## hexagonal InGaO3 (space group P63/mmc)
PBEsol results
mean phonon linewidth-to-frequency ratio at 300 K in PBEsol: 1.7 %
smallest principal value of the PBEsol BTE lattice thermal conductivity tensor at 300 K: 20.29 W m⁻¹ K⁻¹
max/min anisotropy ratio of κ$_{lat}$ at 300 K from Boltzmann transport calculations using the PBEsol functional: 1.08
κ$_L$ in the highest-conductivity direction (BTE, PBEsol, 300 K): 21.94 W m⁻¹ K⁻¹
Λ$_{50}$ (PBEsol phonon BTE, 300 K): 104.2 nm
average lattice thermal conductivity of the isotopically pure crystal at 300 K (BTE, PBEsol): 21.48 W m⁻¹ K⁻¹